- CrRh2Se4 (space group P-1), Vac_Se^{0} defect (4-fold site), 28-atom host supercell, chemical potentials taken from the elemental phases: r²SCAN+rVV10 (remark: doubtful: it includes the strain energy of another functional's geometry) defect formation enthalpy ΔHf 2.57 eV
- KAuSe2 (space group P4/mbm), Vac_Au^{0} defect, 32-atom host supercell, chemical potentials taken from the elemental phases: LDA (remark: doubtful: it includes the strain energy of another functional's geometry) defect formation enthalpy ΔHf 1.64 eV
- Y3CuSiSe7 (space group P6_3), Se_i^{0} defect, 24-atom host supercell, chemical potentials taken from the elemental phases: PBEsol defect formation enthalpy ΔHf 1.87 eV
- MgZnO2 (space group I-42d), neutral Mg vacancy, under +0.75% of biaxial strain in the (001) plane, 32-atom cell, from the pure elements: LDA (remark: doubtful: it includes the strain energy of another functional's geometry) defect formation enthalpy ΔHf 8.59 eV
- CoAl3 (space group P6_3/mmc), Vac_Co^{0} defect, 32-atom host supercell, Al-rich regime: PBEsol defect formation enthalpy ΔHf 1.37 eV
- TiVW4N6 (space group Pm), Va_N^{0} defect (site 1 of 6), 24-atom host supercell, chemical potentials taken from the elemental phases: HSE06 (remark: doubtful: it includes the strain energy of another functional's geometry) defect formation enthalpy ΔHf 0.87 eV
- CaC6 (space group P6_3/mmc), Ca_i^{0} defect, 42-atom host supercell, Ca-rich regime: r2SCAN (remark: doubtful: the cell, or its vacuum, may be too small for this result) defect formation enthalpy ΔHf 0.71 eV
- Pd4CuSn (space group C2/m), neutral Pd vacancy (next to 2 Cu, 7 Pd and 3 Sn), 36-atom cell, from the pure elements: r2SCAN defect formation enthalpy ΔHf 1.02 eV
- Ga4BAs5 (space group R3m), Vac_Ga^{0} defect (site 3 of 4), 70-atom host supercell, chemical potentials taken from the elemental phases: PBEsol defect formation enthalpy ΔHf 2.52 eV
- ordered Mg0.2Cd0.8Se0.4Te0.6 (space group Cm), Vac_Cd^{0} defect (next to 3 Se and 1 Te), 30-atom host supercell, chemical potentials taken from the elemental phases: r²SCAN+rVV10 (remark: doubtful: it includes the strain energy of another functional's geometry) defect formation enthalpy ΔHf 3.72 eV
- Nb3Mo3AgAl (space group R3), Nb_Ag^{0} defect, 32-atom host supercell, chemical potentials taken from the elemental phases: PET-MAD-S 1.6 (machine-learned potential) defect formation enthalpy ΔHf -0.90 eV
- ScMnAsO (space group P4/nmm), Sc_i^{0} defect, 32-atom host supercell, chemical potentials taken from the elemental phases: r2SCAN defect formation enthalpy ΔHf 1.06 eV
- MnCu4ZnAl2 (space group P4/mmm), Mn_Al^{0} defect (next to 8 Cu and 4 Zn), 32-atom host supercell, chemical potentials taken from the elemental phases: PBEsol defect formation enthalpy ΔHf 1.28 eV
- CdHg5Te6 (space group P3m1), Vac_Hg^{0} defect (site 1 of 5), 36-atom host supercell, chemical potentials taken from the elemental phases: HSE06 (remark: doubtful: it includes the strain energy of another functional's geometry) defect formation enthalpy ΔHf 2.32 eV
- ZnC (space group P-3m1), Vac_Zn^{0} defect, 36-atom host supercell, C-rich regime: HSE06+D3(BJ) (remark: doubtful: it includes the strain energy of another functional's geometry) defect formation enthalpy ΔHf 1.14 eV
- ThFe4P12 (space group Im-3), neutral Fe vacancy, 34-atom cell, from the pure elements: MACE-MPA-0 (machine-learned potential) defect formation enthalpy ΔHf 3.91 eV
- PtAl3 (space group Cmcm), Vac_Al^{0} defect (12-fold site), 32-atom host supercell, Al-rich regime: r2SCAN defect formation enthalpy ΔHf 1.48 eV
- Ba2Sr7 (space group P-31m), Ba_Sr^{0} defect (next to 6 Ba and 6 Sr), 27-atom host supercell, Ba-rich regime: optPBE-vdW (remark: doubtful: it includes the strain energy of another functional's geometry) defect formation enthalpy ΔHf 0.03 eV
- TiAgAl2 (space group I-4m2), Vac_Ti^{0} defect, 36-atom host supercell, chemical potentials taken from the elemental phases: PBEsol defect formation enthalpy ΔHf 1.50 eV
- AgCo2GaF8 (space group Cmmm), Vac_Co^{0} defect, 24-atom host supercell, chemical potentials taken from the elemental phases: r2SCAN (remark: not the ground state) defect formation enthalpy ΔHf 3.02 eV
- InAlBSb3 (space group Imm2), Sb_Al^{0} defect, 30-atom host supercell, chemical potentials taken from the elemental phases: PBEsol defect formation enthalpy ΔHf 1.70 eV
- MgScPt4Si2 (space group Amm2), Vac_Si^{0} defect (9-fold site), 24-atom host supercell, chemical potentials taken from the elemental phases: r2SCAN defect formation enthalpy ΔHf 2.06 eV
- ordered InP0.8Sb0.2 (space group Cm), Vac_In^{0} defect (site 5 of 5), 30-atom host supercell, chemical potentials taken from the elemental phases: MACE-MPA-0 (machine-learned potential) defect formation enthalpy ΔHf 2.55 eV
- Hf3Zr3PdSb2 (space group P31m), Vac_Hf^{0} defect, 27-atom host supercell, chemical potentials taken from the elemental phases: r2SCAN defect formation enthalpy ΔHf 2.45 eV